Computed values

We ran rev-vdW-DF2 on the band of the symmetric C-H stretch of CH3 bonded to O (2 modes per cell) at the reacting site after the step O-Hf(OMe)3* → O-HfH(OMe)2* + H2C=O (earlier: Hf(OMe)4 monomer binds at O-H and loses OMe as MeOH) on Q³ α-cristobalite SiO2(101) surface (4.9 SiOH nm⁻²) (1.6 nm² supercell) (remark: such values missed their lab check in r2SCAN+rVV10; the product may have lower forms) and found that its ω_harm (intensity-weighted mean) is 2914 1/cm.
We ran r²SCAN on the point defect Si_Zr in baddeleyite (ZrO2) (charge -1, C1 symmetry, local vibrational mode: the 2nd highest of 2, mainly a stretch of O-Si) (remark: its lab check passed, but had no case like this; may lie within the host's longitudinal optical band) and found that its harmonic frequency is 845 1/cm and its wavenumber ν̃ in the harmonic approximation (Si-30 replacing Si-28 on the defect's Si site) is 839 1/cm.
We ran r²SCAN on the C_O–H_i pair in ferroelectric orthorhombic HfO2 (charge +1, at a 3-fold site of O, C1 symmetry, local vibrational mode: the 2nd highest of 4, a bend or wag of H across its bond to C) and found that its harmonic frequency is 1240 1/cm, its harmonic vibrational frequency of the deuterated defect (H → D) is 921 1/cm, its harmonic wavenumber ν̃ with the defect's carbon-12 atom replaced by carbon-13 is 1238 1/cm and its harmonic frequency ω with an O atom 1.57 Å away from the defect's C labeled as ¹⁸O instead of ¹⁶O is 1238 1/cm.
We ran RPBE at r2SCAN's lattice on the Al_Ga–V_Ga pair in wurtzite GaN (space group No. 186) (charge -1, C1 symmetry, local vibrational mode: the 2nd highest of 5, in a phonon gap) (remark: its lab check passed, but had no case like this) and found that its harmonic frequency is 437 1/cm.
When the As_C–C_i pair in diamond (C) (charge -1, Cs symmetry, local vibrational mode: the 2nd highest of 5 found about its light atoms) is calculated with r²SCAN (remark: the defect has a further local mode, which wasn't calculated), the harmonic frequency is 1663 1/cm and the harmonic wavenumber ν̃ with the defect's carbon-12 atom replaced by carbon-13 is 1624 1/cm.
When the F_O–H_i pair in quartz-type GeO2 (charge 0, C1 symmetry, local vibrational mode: the highest of 3, mainly a stretch of Ge-H) is calculated with RPBE at r2SCAN's lattice, the harmonic frequency is 2294 1/cm.
When the band of the wag of CH2 bonded to C and Si (mixed with the rock of CH3 bonded to C; twist of CH2 bonded to C and Si; 2 modes per cell) at the reacting site after the step O-H* + Si(nPr)Cl3 → O-Si(nPr)Cl2* + HCl on hydroxylated (0001) surface of α-Al2O3 at a bridging OH coverage of 15.3 nm⁻² (1.4 nm² supercell) is calculated with r2SCAN+rVV10 (remark: such values missed their lab check in r2SCAN+rVV10; the product may have lower forms), the ω_harm (intensity-weighted mean) is 1217 1/cm and the harmonic wavenumber after deuteration (H → D) is 1009 1/cm.
We ran rev-vdW-DF2 on the band of the C-C stretch of CH bonded to two C and Ru (mixed with the bend of CH bonded to two C and Ru; the higher in wavenumber of 2 such; 2 modes per cell) at the reacting site after the step N-H* + RuCp2 → N-Ru(C5H5)* + CpH on β-Si3N4(0001) surface terminated with 6.0 NH2 and 6.0 NH per nm² (1.5 nm² supercell) (remark: such values missed their lab check in r2SCAN+rVV10; the product may have lower forms) and found that its ω_harm (intensity-weighted mean) is 1340 1/cm.
When the band of the C-C stretch of CH bonded to two C and Ru (the lower in wavenumber of 2 such; one mode per cell) at the reacting site after the step Si-H* + RuCp2 → Si-Ru(C5H5)* + CpH on Si(100)-(2×1), with one H on each dimer atom (1.2 nm² cell) is calculated with GGA-PBEsol (remark: the product may have lower forms), the harmonic vibrational frequency is 1105 1/cm.
We ran r2SCAN+rVV10 on the band of the symmetric C-H stretch of CH3 bonded to N (2 modes per cell) at the reacting site before the step O-H* + O-SiMe2(NMe2)* → (O)2SiMe2* + HNMe2 (earlier: SiMe2(NMe2)2 binds at O-H and loses NMe2 as HNMe2) on a-InGaZnO4 (6.9 OH/nm²) (1.2 nm² supercell) (remark: such values missed their lab check in r2SCAN+rVV10; one small patch, and a learned potential made the glass) and found that its ω_harm (intensity-weighted mean) is 2967 1/cm, its anharmonic wavenumber ν̃_anh (Morse approximation) is 2833 1/cm and its harmonic wavenumber after deuteration (H → D) is 2131 1/cm.
When the N_Ge–Si_Ge pair in diamond-cubic Ge (at the measured lattice, charge -1, Cs symmetry, local vibrational mode: the 4th highest of 5) is calculated with r²SCAN, the harmonic frequency is 335 1/cm, the wavenumber ν̃ in the harmonic approximation (Si-30 replacing Si-28 on the defect's Si site) is 329 1/cm and the harmonic wavenumber after ¹⁴N → ¹⁵N isotopic substitution at the defect N atom is 333 1/cm.
We ran rev-vdW-DF2 on the band of the In-Cl stretch of Cl bonded to In (one mode per cell) at the reacting site after the step HfCl4 → HfCl3* + Cl* on bare InP(110) (1.5 nm² supercell) (remark: the product may have lower forms) and found that its harmonic vibrational frequency is 304 1/cm.
We ran r2SCAN+rVV10 on the band of the antisymmetric C-H stretch of CH3 bonded to Al (2 modes per cell) at the reacting site after the step AlMe2(OiPr) → AlMe(OiPr)* + Me* on bare Mo(110) (1.1 nm² cell) (remark: such values missed their lab check in r2SCAN+rVV10; the product may have lower forms) and found that its ω_harm (intensity-weighted mean) is 3088 1/cm, its anharmonic wavenumber ν̃_anh (Morse approximation) is 2960 1/cm and its harmonic wavenumber after deuteration (H → D) is 2283 1/cm.
We ran GGA-PBEsol on the band of the Si-H stretch of SiH bonded to two C and Si (one mode per cell) beside the reacting site before the step C2H2(g) → C2H2* (at the two atoms of one dimer (bare Si and bare Si)) on otherwise H-covered 3C-SiC(001)-2×1 (1.5 nm² cell) and found that its harmonic vibrational frequency is 2139 1/cm.
When interstitial N next to interstitial N in wurtzite AlN (space group P63mc) (charge 0, C1 symmetry, local vibrational mode: the 3rd highest of 3) is calculated with RPBE at r2SCAN's lattice, the harmonic frequency is 1032 1/cm.
We ran r2SCAN+rVV10 on the band of the bend of CH bonded to two C and Ru (mixed with the C-C stretch of CH bonded to two C and Ru; the 4th highest in wavenumber of 6 such; 2 modes per cell) at the reacting site after the step RuCp2 → Ru(C5H5)* + C5H5* on bare (111)-oriented Rh (1.0 nm² supercell) (remark: such values missed their lab check in r2SCAN+rVV10; the product may have lower forms) and found that its ω_harm (intensity-weighted mean) is 1012 1/cm and its harmonic wavenumber after deuteration (H → D) is 775 1/cm.